{"formula": "Ba2O6SnZr", "sg": "P4/mmm", "xc": "GGA-PBEsol", "bulk modulus [GPa]": 158}
{"formula": "Be3Cd2Te5", "sg": "I-4m2", "xc": "PET-OMat-S (machine-learned potential)", "bulk modulus [GPa]": 47}
{"formula": "Mg2O7Ta2", "sg": "Fd-3m", "xc": "MACE-MPA-0 (machine-learned potential)", "bulk modulus [GPa]": 152}
{"formula": "Co5Fe2Ni3", "sg": "C2/m", "xc": "MACE-MPA-0 (machine-learned potential)", "bulk modulus [GPa]": 183}